First-principles data

When NiSiY2 (#38) is calculated with GGA-PBEsol, the V/N is 21 Å^3/atom.

When As2CsMg4P (#123) (3 GPa) is calculated with HISS, the V/N is 24 Å^3/atom.

When Ba2O6SbV (#225) is calculated with PET-OMat-S (machine-learned potential) (remark: without LO-TO splitting), the highest phonon wavenumber at q = 0 (without LO–TO splitting) is 735 cm⁻¹.

We ran TM on ZrCo2BSi (I4mm) and found that its electronic DOS in a window of about ±0.2 eV centered on the Fermi energy is 0.495 states/eV per atom.

We ran PBE0-1/3 on ordered AlP0.5As0.5 (#115) (4 GPa) and found that its theoretical Eg is 3.0 eV.

We ran HSE06 on MgZnO2 (Cmmm) (+0.5% biaxial strain in the (001) plane) and found that its theoretical Eg is 3.8 eV. Experimentally, Mg0.5Zn0.5O (alloy) has a band gap of 4.5 eV (film, metastable solid solution).

When CaLaYZn (#139) is calculated with HSE06, the V/N is 33 Å^3/atom.

We ran GGA-PBEsol on ordered NaBeSb0.5As0.5 (#164) ((2,2) superlattice) and found that its hole eff. mass (directional harmonic avg.) is 0.307 m_0, its G_Hill is 29.15 GPa, its Young's modulus (Voigt–Reuss–Hill average) is 70.52 GPa, its ν_VRH is 0.210, its longitudinal acoustic velocity (polycrystalline average) is 4.762 km/s and its polycrystalline transverse sound velocity is 2.886 km/s.